Simulation summary

We ran transition-state theory with Eckart tunneling on r2SCAN-D4//ωB97X-D3(BJ) on the vapor-phase conversion of AlH2Cl and SiH4 into AlH3 and SiH3Cl by exchange of ligands (remark: not checked against measurements) and found that its log10 of the rate constant in cm³ molecule⁻¹ s⁻¹ (100 °C, high-pressure limit) is -22.6, its log10 of the rate constant in cm³ molecule⁻¹ s⁻¹ (200 °C, high-pressure limit) is -20.5, its log10 of the rate constant in cm³ molecule⁻¹ s⁻¹ (300 °C, high-pressure limit) is -19.0 and its log10 of the rate constant in cm³ molecule⁻¹ s⁻¹ (400 °C, high-pressure limit) is -18.0.